First-principles data

| Crystal | Space group | System | Theory | Remark | Ea for diffusion at constant cv [eV] |
|---|---|---|---|---|---|
| CMo₂ | #60 | vacancy-mediated migration of Zn, replacing molybdenum, paired with a molybdenum vacancy, with a < c < b | PBEsol on r2SCAN geometries | the same calculation in r2SCAN missed its lab check | 2.65 |
| NV | #187 | vacancy-mediated migration of Hf, occupying the V lattice site, associated with a missing V atom | DFT-r2SCAN | this method missed its lab check; a structure wasn't relaxed in its final electronic state | 1.79 |